Simulation summary

Compound, Symmetry, System, Functional, Remark, Result
Ba2IrZnO6, Fm-3m, -, DFT-LDA, not the ground state, density of states within about 0.2 eV of the Fermi level 0.678 states/eV per atom; spin polarisation near the Fermi level 18.08 %; largest spin moment on one atom 0.761 μB
Mg4IrCuSn2, P-6m2, -, LAK, -, density of states within about 0.2 eV of the Fermi level 0.228 states/eV per atom
TiNb2CN2, Amm2, -, AM05, -, density of states within about 0.2 eV of the Fermi level 0.698 states/eV per atom
LaPdIn2Si, Imm2, -, vdW-DF3-opt2, -, density of states within about 0.2 eV of the Fermi level 0.260 states/eV per atom
ZrRuRhGa, F-43m, -, HSE06 hybrid DFT, -, density of states within about 0.2 eV of the Fermi level 0.039 states/eV per atom; shear modulus (Hill average) 113.0 GPa; Young's modulus (Hill average) 287.8 GPa; elastic constant C11 361.7 GPa; elastic constant C12 137.4 GPa; elastic constant C44 113.5 GPa
OsTlOCl4, C2/m, +3% biaxial strain in the (100) plane, r2SCAN+rVV10, -, "density of states within about 0.2 eV of the Fermi level 0.513 states/eV per atom; energy relative to the unstrained cell 19.70 meV/atom; mean in-plane stress, positive in tension 4.536 GPa"
InCuSb, F-43m, -, DFT-LDA, doubtful, density of states within about 0.2 eV of the Fermi level 0.424 states/eV per atom; mean Fermi velocity 9.961 10⁵ m/s
PtB, P4/nmm, -, PBEsol+SOC, -, density of states within about 0.2 eV of the Fermi level 0.417 states/eV per atom
3R-NbSe2, -, -0.5% biaxial strain in the (0001) plane, HSE12s, -, density of states within about 0.2 eV of the Fermi level 0.755 states/eV per atom; mean Fermi velocity 2.820 10⁵ m/s
NiPSe, P3m1, on the lattice of NiPTe, rVV10, -, density of states within about 0.2 eV of the Fermi level 0.394 states/eV per atom; mean Fermi velocity 5.353 10⁵ m/s
Y2SbTe, P4/mmm, -, LDA+SOC, -, density of states within about 0.2 eV of the Fermi level 0.401 states/eV per atom; mean Fermi velocity 6.826 10⁵ m/s
Ti2InC MAX phase, -, +2.4% biaxial strain in the (10-10) plane, HSE06 hybrid DFT, -, density of states within about 0.2 eV of the Fermi level 0.231 states/eV per atom